Computed values

* B2 RuAl(210) surface [Pm-3m, No. 221]: r2SCAN meta-GGA work function 4.3 eV
* rhombohedral V₄Mo₃Al [R3m, No. 160], double counting: fixed, bands: r2scan, kelvin: 600: r2SCAN+DMFT at 600 K with a fixed double counting, paramagnetic paramagnet's gap by DMFT 0.0 eV, mass enhancement by DMFT 1.20, electronic heat capacity coefficient γ by DMFT, per formula unit 19.2 mJ/(mol K²), paramagnet's largest lasting local moment along one axis by DMFT 0.30 μB, largest instantaneous local moment along one axis by DMFT 1.90 μB
* orthorhombic Zr₅Ge₂As₂ [Cmce, No. 64]: DFT (PBEsol) density 7.31 g/cm³, energy above competing phases -28 meV/atom, states at Fermi level 0.31 per eV per atom
* rhombohedral SrCa₂(PO₄)₂ [R-3m, No. 166]: AFQMC on cohesion (against r2SCAN) correction by AFQMC to the cohesive energy -0.07 eV per atom